r2SCAN with HSE06 band edges gives interstitial H in cubic perovskite CsCaF3 in Pm-3m (in the growth that favours it most) a formation energy ΔEf with the Fermi level at the center of the bandgap of 1.59 eV.
r2SCAN+rVV10 with HSE06 band edges predicts that a substitutional La impurity at the Ca site in Zn2CaSb2 in P-3m1 (at the chemical potential limit most favorable to the defect) (remark: further charges may be stable) has a formation energy ΔEf with the Fermi level at the center of the bandgap of 0.51 eV.
r2SCAN+rVV10 gives a random substitutional alloy of Al0.933Mn0.067Sb in F-43m a ΔHf of -0.20 eV atom⁻¹.
r2SCAN+rVV10 with HSE06 band edges predicts that a S antisite on the Tl site in Tl2SiS3 in P-1 (atomic position 2i: 0.06, 0.11, 0.17) has a (1−/1+) transition level above the valence band of 0.94 eV and a (1−/1+) transition level below the conduction band of 1.70 eV.